Simulation summary

When a (010) surface slab of GaAl2N3 (approx. thickness: 14 Å, orientation: {110} (parent cubic basis), substitution: Y for outermost Al) is calculated with DFT-PBEsol, the average nearest-neighbor distance is 1.932 Å, the thickness d from the bottommost to the topmost atom is 13.24 Å and the minimum distance d_min from a substitution site to any atom in the rest of the slab is 2.136 Å.

We ran DFT (r2SCAN) on the (11-20) face of ordered Cd0.8Hg0.2S (R3m) (4.1 Å thick film) and found that its average nearest-neighbor distance is 2.465 Å, its slab thickness between the outermost nuclei is 2.522 Å and its minimum atomic pair distance r_min is 2.455 Å.

When the (11-20) face of ordered In0.5Al0.5N (P3m1) (10.0 Å thick film) is calculated with DFT-PBE, the average nearest-neighbor distance is 1.936 Å, the slab thickness between the outermost nuclei is 8.766 Å and the minimum atomic pair distance r_min is 1.824 Å.

When the (11-20) face of ordered InP0.4As0.6 (R3m) (4.2 Å thick film) is calculated with DFT-PBEsol, the average nearest-neighbor distance is 2.531 Å, the slab thickness between the outermost nuclei is 2.793 Å and the minimum atomic pair distance r_min is 2.485 Å.

We ran rev-vdW-DF2 on a two-dimensional (2D) nanosheet of Sn3V2O8 (C2) (layer count 3) and found that its average nearest-neighbor distance is 1.836 Å, its thickness d from the bottommost to the topmost atom is 18.30 Å and its average layer spacing d_avg is 6.717 Å.

We ran DFT-PBE on the (001) face of rock-salt scandium(III) nitride (18.1 Å thick film) and found that its average nearest-neighbor distance is 2.226 Å, its slab thickness between the outermost nuclei is 15.71 Å and its minimum atomic pair distance r_min is 2.183 Å.

We ran DFT-PBEsol on the (100) surface of NaGeNO (Pca21) (8.4 Å film) and found that its average nearest-neighbor distance is 1.888 Å, its slab thickness between the outermost nuclei is 6.872 Å and its minimum atomic pair distance r_min is 1.726 Å.

We ran DFT-PBEsol on the (100) surface of Nb2WRuN3 (Imm2) (8.4 Å film) and found that its average nearest-neighbor distance is 2.065 Å, its slab thickness between the outermost nuclei is 6.915 Å and its minimum atomic pair distance r_min is 1.990 Å.

When the (010) surface of Cd3ZnS2Se2 (Cm) (6.3 Å film) is calculated with DFT-PBE, the average nearest-neighbor distance is 2.455 Å, the slab thickness between the outermost nuclei is 4.652 Å and the minimum atomic pair distance r_min is 2.327 Å.

We ran DFT-PBE on the (010) face of W2TiVO8 (Cmmm) (10.3 Å thick film) (remark: doubtful) and found that its average nearest-neighbor distance is 1.935 Å, its slab thickness between the outermost nuclei is 9.721 Å and its minimum atomic pair distance r_min is 1.810 Å.

When the (101) face of BaMn2P2 (I4/mmm) (3.6 Å thick film) is calculated with DFT-PBEsol, the average nearest-neighbor distance is 2.403 Å, the slab thickness between the outermost nuclei is 2.406 Å and the minimum atomic pair distance r_min is 2.219 Å.

When the (100) face of CoPtGeSi (P21) (9.6 Å thick film) is calculated with DFT-PBE, the average nearest-neighbor distance is 2.383 Å, the slab thickness between the outermost nuclei is 7.994 Å and the minimum atomic pair distance r_min is 2.325 Å.